DFT results

Q: What does r2SCAN give for an oxygen divacancy (v_{O}–v_{O}) in m-HfO2 (charge -2, on the O site with 4 Hf at 2.14 to 2.25 Å, atom: Hf with 5 O at 2.07 to 2.33 Å, 2.0 Å from the defect) (remark: the ground state's spin is unsure; the vacancy's electrons may be shared out unevenly)?
A: The ground-state Bader charge of Hf is 1.77 e and the Δq_Bader(Hf) relative to the pristine bulk is -0.88 e.